r²SCAN gives the 119Sn Mössbauer spectrum of WNi9Sn2 (space group P4/mmm) an isomer shift against CaSnO3 or SnO2 (Sn) of 1.34 mm/s, a quadrupole splitting (Sn) of -0.13 mm/s, a field gradient Vzz (Sn) of 1.56 ×10²¹ V/m² and a field gradient's asymmetry (Sn) of 0.00.